BeSe$_{2}$ (Pnnm), at 2 GPa by HSE -> computed band-gap energy 1.01 eV
Lu$_{3}$O (P6$_{3}$/mcm), on the lattice of Sc3O by HSE12s+SOC -> computed band-gap energy 0.00 eV
Pb2Cd3SnSe6 (P3m1) by GGA-PBEsol -> computed band-gap energy 0.00 eV
cubic calcium metasilicate perovskite, -0.75% biaxial strain in the (001) plane by TPSS -> computed band-gap energy 4.55 eV
tin disulfide (SnS$_{2}$) (P2$_{1}$/c), -1% biaxial strain in the (100) plane by HSE06+D3 -> computed band-gap energy 3.06 eV; vs measured: unstrained SnS2 (hexagonal, P-3m1): band gap = 2.3 eV
TiWNi$_{2}$Al$_{4}$ (Pmm2) by HSE -> computed band-gap energy 0.00 eV
C$_{20}$H$_{10}$N$_{2}$ (P$\bar{1}$) by r2SCAN+D3(BJ) -> computed band-gap energy 1.00 eV
Bi6WO12 (R-3) by GGA-PBEsol -> computed band-gap energy 2.16 eV